Calculated properties

chlorine-covered silicon (001)-2×1 surface with its in-plane lattice parameter changed by −3.0%, reaction GeH4(g) + Cl* → H* + GeH3Cl(g) (exchange with a surface group; the two bonds swap partners) at a surface Si atom, 2.22 nm² slab cell / HSE06-D3(BJ)//r2SCAN+rVV10 (remark: not checked against measurements) / E_a from the adsorbed state 1.71 eV / ΔE‡ measured from the infinitely separated reactants 1.52 eV / ΔE‡_rev (adsorbed products) 1.14 eV
amorphous SiO2 surface with a coverage of 4.1 OH/nm², etch step (*O)SiF3 + CH3F(g) → *OCH3 + SiF4(g) (CH3F breaking the last Si-O back bond; once the site has reacted with 2 HF), surface Si with pre-reaction bonds to F of 1.56, 1.57 and 1.57 Å and to O of 1.60 Å, of which the 1.60 Å one breaks, lateral cell area 1.45 nm² / HSE06-D3(BJ)//r2SCAN+rVV10 with a ωB97M-V cluster correction (remark: r2SCAN+rVV10 missed its lab check on barriers; one patch of a glass that a learned potential made; one site of one small amorphous model; the surface is metastable, as it has a lower form) / E_a (from the adsorbed state) 2.30 eV / transition-state energy minus the sum of the isolated reactant energies 1.95 eV / ΔE‡_rev (adsorbed products → TS) 2.14 eV / max(E_later − E_earlier) over all pairs of states on the reaction pathway, desorption included 2.30 eV
bare (100) face of TiN, reaction Si(nPr)(OMe)3 → C6H15O3Si* + H* (by C-H scission, with the H going to the surface's N; Si(nPr)(OMe)3 = trimethoxy(propyl)silane), lateral cell area: 1.16 nm² / RPBE//r2SCAN+rVV10 (remark: r2SCAN+rVV10 missed its lab check on barriers; crowded by its periodic images) / activation barrier relative to the adsorbed state 1.79 eV / transition-state level, with the zero of energy at the separated reactants 2.25 eV
stepped H-terminated 4H-SiC(000-1) surface with bilayer-high steps, reaction SiHCl(g) + H* → SiH2Cl* (insertion in a surface bond) at a surface Si atom at a step's edge, 2.62 nm² slab cell / ωB97M-V//r2SCAN+rVV10 with a CCSD(T) cluster correction (remark: not checked against measurements) / E_a from the adsorbed state 0.55 eV / ΔE‡ measured from the infinitely separated reactants -0.20 eV / E_a,rev 1.80 eV